Computed values

Within DFT-PBE, orthorhombic TbMnO3 (remark: the highest polar mode's) is found to have a TO phonon wavenumber at the Brillouin zone centre of 551 1/cm.